[r²SCAN+U] MgFeP4O12 in C2/c, at T = 300 K: intragrain lattice thermal conductivity along a for a grain size of 100 nm = 1.9 W/m-K, intragrain lattice thermal conductivity along b for a grain size of 100 nm = 2.4 W/m-K, intragrain lattice thermal conductivity along c for a grain size of 100 nm = 2.0 W/m-K
[DFT (r2SCAN)] GeO2 in I-4m2, at T = 300 K: intragrain lattice thermal conductivity along a for a grain size of 100 nm = 4.5 W/m-K, intragrain lattice thermal conductivity along b for a grain size of 100 nm = 4.5 W/m-K, intragrain lattice thermal conductivity along c for a grain size of 100 nm = 11 W/m-K
[r²SCAN+U] beta-VO(SO4) in Pnma, at 300 K: intragrain lattice thermal conductivity along a for a grain size of 100 nm = 3.7 W/m-K, intragrain lattice thermal conductivity along b for a grain size of 100 nm = 4.7 W/m-K, intragrain lattice thermal conductivity along c for a grain size of 100 nm = 2.1 W/m-K
[DFT (r2SCAN)] Zr(C2O4)(OH)2 in C2/c, at 300 K: intragrain lattice thermal conductivity along a for a grain size of 100 nm = 6.9 W/m-K, intragrain lattice thermal conductivity along b for a grain size of 100 nm = 2.0 W/m-K, intragrain lattice thermal conductivity along c for a grain size of 100 nm = 4.6 W/m-K